First-principles data

trigonal BeZn2Se2Te [P3m1], (10-10) biaxial strain, ε = +1.5% | PET-OMAD-S+D3(BJ) (machine-learned potential) | strain energy: 3.605 meV per atom | mean in-plane stress σ∥ (positive = tensile): 1.755 GPa